intermetallic MnIrCoSn in F4̄3m, #216 by SOGGA11 → calculated band gap 0.00 eV
intermetallic RuCo₄NiAl₂ in R3̄m, #166 by PBEsol+DMFT → calculated band gap 0.00 eV
Hf₂S₃Se₃Zr in Cm, #8 by AK13 → calculated band gap 1.19 eV
C₁₈H₈N₄O₂ in C2/m, #12, +2% uniaxial deformation along [100] by HSE06+D3(BJ) → calculated band gap 2.80 eV
zirconium chromium selenide ZrCrSe₄ in P2/m, #10 by LDA (VWN) → calculated band gap 0.00 eV
intermetallic Ti₆Cr₇ in R3̄m, #166 by PBEsol → calculated band gap 0.00 eV
titanium niobium chromium carbide Ti₂NbCrC₃ in Cm, #8, in the Ti₂TaNbC₃ lattice by PBEsol → calculated band gap 0.00 eV
AuLi₂S₂Se₂Ta in Fmm2, #42 by HSE06 → calculated band gap 1.38 eV
AlLaO₆ScY in R3, #146, -1.5% uniaxial deformation along [112̄0] by PBEsol → calculated band gap 4.35 eV
indium scandium nitride InSc₄N₅ in I4/m, #87, (001) plane strained biaxially by +1.5% by LAK → calculated band gap 1.52 eV
magnesium manganese telluride MgMn₅Te₆ in P3m1, #156 by MN15 → calculated band gap 3.06 eV
tantalum tin oxide Ta₃SnO₈ in P2, #3, in the V₃SnO₈ lattice by PBEsol → calculated band gap 0.00 eV